compound; symmetry; case; expt.; theory; calculated E_g^dir [eV]
(112̄0) ZnSe surface; R3m; 6.0 Å film; bulk ZnSe (F-43m): band gap = 2.67 eV (300 K, direct); r2SCAN; 2.646